DFT results

Within r²SCAN, monoclinic KPtAsS2 (P2_1, No. 4) is found to have a splitting between the top two valence bands at the VBM of 0.00 eV.
Within a calculation of effective masses (r2SCAN on HSE06's structure, without spin-orbit coupling), tetragonal ZnSb2O4 (P4_2/mbc, No. 135) is found to have a splitting between the top two valence bands at the VBM of 0.00 eV.